RhYH6 in R-3m by PET-MAD-S 1.6 (machine-learned potential) => elastic stiffness c44 24.10 GPa, Hill-averaged Poisson ratio 0.283, polycrystalline longitudinal sound velocity 4.882 km s⁻¹, shear sound speed (polycrystalline) 2.683 km s⁻¹, Debye temperature from elastic wave velocities 438.5 K
KAcSeTe in R3m by PET-OMat-S (machine-learned potential) => elastic stiffness c44 14.22 GPa, Hill-averaged Poisson ratio 0.250, polycrystalline longitudinal sound velocity 2.992 km s⁻¹, shear sound speed (polycrystalline) 1.727 km s⁻¹, Debye temperature from elastic wave velocities 168.9 K
Ag2CdGeTe4 in I-42m by DFT (LDA) => elastic stiffness c44 18.57 GPa, highest phonon frequency at q = 0 for the cell used in the calculation 223.3 cm^-1, Hill-averaged Poisson ratio 0.386, polycrystalline longitudinal sound velocity 3.359 km s⁻¹, shear sound speed (polycrystalline) 1.450 km s⁻¹, Debye temperature from elastic wave velocities 155.4 K
rock-salt LaSe by DFT (LDA) => elastic stiffness c44 15.93 GPa, Hill-averaged Poisson ratio 0.312, polycrystalline longitudinal sound velocity 4.396 km s⁻¹, shear sound speed (polycrystalline) 2.297 km s⁻¹, Debye temperature from elastic wave velocities 255.9 K; vs experiment: Debye temperature = 231 K (NaCl type, calorimetric, from specific heat at helium temperatures)
SrBe2PAs in I4mm by PET-OMAD-S (machine-learned potential) => elastic stiffness c44 23.43 GPa, Hill-averaged Poisson ratio 0.306, polycrystalline longitudinal sound velocity 5.322 km s⁻¹, shear sound speed (polycrystalline) 2.814 km s⁻¹, Debye temperature from elastic wave velocities 363.3 K
ordered Ba0.25Ca0.75Al2 in P3m1 by PET-OMat-S (machine-learned potential) => elastic stiffness c44 33.57 GPa, Hill-averaged Poisson ratio 0.201, polycrystalline longitudinal sound velocity 5.841 km s⁻¹, shear sound speed (polycrystalline) 3.575 km s⁻¹, Debye temperature from elastic wave velocities 414.2 K
Ga2ScLa in Fm-3m by DFT-PBEsol => elastic stiffness c44 63.50 GPa, Drude plasma energy ħω_p averaged over directions 4.017 eV, directionally averaged resistivity–mean free path product 18.27 10⁻¹⁶ Ω m², Hill-averaged Poisson ratio 0.260, polycrystalline longitudinal sound velocity 4.481 km s⁻¹, shear sound speed (polycrystalline) 2.552 km s⁻¹
ZnSiO3 in R3c by rigid-ion Morse (force field) => elastic stiffness c44 50.47 GPa, Hill-averaged Poisson ratio 0.326, polycrystalline longitudinal sound velocity 7.384 km s⁻¹, shear sound speed (polycrystalline) 3.755 km s⁻¹, Debye temperature from elastic wave velocities 605.6 K
GaMgTlCl6 in P312 by PET-OMat-S (machine-learned potential) => elastic stiffness c44 6.85 GPa, Hill-averaged Poisson ratio 0.313, polycrystalline longitudinal sound velocity 3.082 km s⁻¹, shear sound speed (polycrystalline) 1.607 km s⁻¹, Debye temperature from elastic wave velocities 174.7 K
ZrLaAs in P4/nmm by PET-MAD-S 1.6 (machine-learned potential) => elastic stiffness c44 33.86 GPa, Hill-averaged Poisson ratio 0.290, polycrystalline longitudinal sound velocity 3.886 km s⁻¹, shear sound speed (polycrystalline) 2.113 km s⁻¹, Debye temperature from elastic wave velocities 241.0 K
Al2In4PAs5 in P3m1 by PET-MAD-S 1.6 (machine-learned potential) => elastic stiffness c44 25.39 GPa, Hill-averaged Poisson ratio 0.290, empirically predicted hardness H_V 4.600 GPa, polycrystalline longitudinal sound velocity 4.596 km s⁻¹, shear sound speed (polycrystalline) 2.499 km s⁻¹, Debye temperature from elastic wave velocities 280.0 K
AlAuCa in P4/nmm by PET-MAD-S 1.6 (machine-learned potential) => elastic stiffness c44 34.38 GPa, Hill-averaged Poisson ratio 0.304, polycrystalline longitudinal sound velocity 3.851 km s⁻¹, shear sound speed (polycrystalline) 2.043 km s⁻¹, Debye temperature from elastic wave velocities 241.3 K